Simulation summary

Li2NiTiO4 in #10 was studied in HSE, where its size of the largest magnetic moment inside any nickel atomic sphere equals 1.69 Bohr magnetons.
Ba2Pt3O8 in #12 was studied in r²SCAN, where its Ba 5p orbital occupancy per atom equals 5.9, its occupied Ba 5p band centre relative to the VBM equals -11.86 eV, its Pt 5d orbital occupancy per atom equals 7.6, its occupied Pt 5d band centre relative to the VBM equals -4.22 eV, its O 2p orbital occupancy per atom equals 5.0 and its occupied O 2p band centre relative to the VBM equals -4.06 eV.
TiPdP in #189 was studied in r²SCAN, where its average titanium spin moment with its induced spin polarisation included equals 0.62 Bohr magnetons.
Bi2In2Te5 in #164 was studied in r2SCAN+rVV10, where its Bi 6s orbital occupancy per atom equals 2.0, its bismuth 6s band centre (filled states only, Fermi level at zero) equals -11.43 eV, its Bi 6p orbital occupancy per atom equals 2.7, its In 5s orbital occupancy per atom equals 1.3, its indium 5s band centre (filled states only, Fermi level at zero) equals -5.27 eV and its In 5p orbital occupancy per atom equals 1.7.